Calculated properties

| Crystal | Symmetry | Case | Functional | Remark | Result |
|---|---|---|---|---|---|
| Sc3RuPd2 | P4/mmm | (110) surface, 9.1 Å film | r2SCAN-L | doubtful: it includes the strain energy of another functional's geometry | surface energy per unit area 1.50 J m-2 |
| triclinic CoSb2O3Br2 | P-1 | two-dimensional structure, layer count 2 | HSE06 | not the ground state | electron affinity 3.41 eV |
| Pt2CuAl | I4/mmm | - | SOGGA | - | volume per atom 13.5 Å³/atom |
| orthorhombic Ca2Ni(0 1 0) surface | Pnma | 3.9 Å slab | PBEsol | - | surface energy per unit area 0.78 J m-2 |
| rhombohedral InAl4As4Sb(11-20) surface | R3m | 4.1 Å slab | HSE06 | - | average nearest-neighbor distance 2.441 Å; separation of the film's two opposite outermost atomic planes 2.940 Å; minimum interatomic distance 2.391 Å |
| La4Pd2Ag5 | P2/m | (001) surface, 8.9 Å film | r2SCAN+SOC | - | work function 3.71 eV |
| Ru2B3C | Fmm2 | - | MACE-MPA-0 (machine-learned potential) | - | Debye temperature from elastic constants 714.1 K |
| tetragonal Ag3Cu | P4/nmm | - | mTASK | - | DOS near EF (about ±0.2 eV) 0.249 states/eV per atom |
| stannite Cu2MnGeSe4 | - | neutral O(i) center, 32 atoms per supercell, pure elements as reference | optPBE-vdW | doubtful: it includes the strain energy of another functional's geometry | formation enthalpy -0.21 eV |
| monoclinic Ba2GeO2S2(0 1 0) surface | P21/m | 6.1 Å slab | MACE-MPA-0+D3(BJ) (machine-learned potential) | - | surface energy per unit area 0.54 J m-2 |
| Mg5S4Se | I4/mmm | (100) surface, 3.7 Å film | SG4 | - | surface energy per unit area 0.71 J m-2 |
| monoclinic ordered Sn1.5Ge3.5C | Cm | Sb(Sn) center (site 1 of 3), 1 in every 9 substituted | LDA | - | DOS near EF (about ±0.4 eV) 0.194 states/eV per atom |